| Compound | Functional | Remark | Distance to the closest Pt atom at the energetically most favorable site [Å] | Vertical distance above the outermost atom of the clean surface, at the minimum-energy site [Å] | Bader charge q in the most favorable site [e] | abs(μ_spin) on the adatom (Hirshfeld, lowest site) [μB] | Relative energy of the hcp site with respect to the fcc site [eV] |
|---|---|---|---|---|---|---|---|
| isolated Ir adatom on Pt(111) under 1.5% biaxial tensile strain | PBEsol | functionals disagree on its spin | 2.40 | 1.53 | 0.09 | 0.00 | 0.282 |